{"compound": "Sc4As3", "space_group": "I-43d", "method": "r²SCAN", "ΔEf [eV per atom]": -1.35}